We ran transition-state theory on ωB97M-V//r²SCAN+rVV10 on Mo(CO)6 adsorbed on a full inhibitor layer of bis(dimethylamino)dimethylsilane (bound by SiMe2(NMe2)2 + H* → SiC4H12N* + C2H7N; 2.1 per nm²) on amorphous SiO2 surface with an OH density of 4.1 nm⁻² (at a gas pressure of 10 Pa, in a 1.45 nm² simulation cell) (remark: not checked against measurements; one patch of a glass that a learned potential made; the slab has a lower form; with estimated vibrations) and found that its base-10 logarithm of the equilibrium fractional coverage of the intact adsorbate at 250 °C, without reactions is -7.5.

We ran r²SCAN on r²SCAN+rVV10 geometries on a suspended 5-cation-layer-thick membrane cut parallel to the (011) plane of polar orthorhombic HfO2 (Pmn2_1) (indexed on a 3.4 × 5.1 × 3.8 Å cell, with 2 H2O taken up on each face per 43 Å² cell, faces named by its polarization as cut) (remark: not checked against measurements; the film left that phase as it relaxed, and what it became depends on the search; sensitive to the arrangement of H) and found that its E_vac(P+ face) − E_vac(P− face) is 0.40 eV.

We ran r²SCAN+rVV10 on a freestanding HfO2 membrane with (001) faces and 6 cation layers, derived from the polar oIII polymorph (Pca2_1) (polar axis c, 1×2 cell, with 2 × (OH⁻ added on the positive face and H⁺ added on the negative face), doped with 1 Nb for Hf and 1 N for O per 52 Å² cell, dopants in the outermost cation layer at the polarization's negative face) (remark: not checked against measurements; sensitive to the arrangement of H; the k-mesh can miss a band edge) and found that its IE (positive polar face) is 6.77 eV, its E_vac − E_VBM at the negative polar surface is 6.99 eV, its electron affinity (positive polarization face) is 2.85 eV, its EA of the negatively polarized surface is 3.08 eV and its computed Eg (counting any surface states) is 3.91 eV.

We ran CCSD(T)//ωB97X-D3(BJ) on Ge⁻ production from gas-phase GeS by electron attachment with S atom loss (remark: not checked against measurements) and found that its thermodynamic threshold (T = 0 K) is 4.31 eV.